Calculated properties

A Zn atom (neighbours O at 2.06, 2.08, 2.26 and 2.31 Å; H at 1.67 Å; nearest metal Zn at 3.14 Å; 1.67 Å from the defect) at an O vacancy holding two H (charge 0; as two H on metals; the missing O was bonded to 2 In and 2 Zn; nearest metals Zn at 1.8 Å, Zn at 2.0 Å, In at 2.2 Å, Ga at 3.4 Å and Ga at 3.5 Å) in amorphous InGaZnO4 (cooled at 270 K/ps) was studied in HSE06 ΔSCF on r²SCAN geometries (remark: not checked against measurements; a learned potential made the glass; includes a lasting rearrangement of the glass), where its Zn 2p core-level shift (CLS) from the mean Zn binding energy in the pristine film equals 0.27 eV.